| Compound | Symmetry | Theory | Remark | Mixing energy relative to AuAsS and AuAsSe in the Pca21 structure [meV/atom] |
|---|---|---|---|---|
| Au4As4Se3S | P1 | rev-vdW-DF2 | doubtful: the cell and its end members may not have kept one structure | -0.116 |
| Au2As2SeS | Pc | SevenNet-l3i5 (machine-learned potential) | doubtful: it includes the strain energy of another functional's geometry | 1.309 |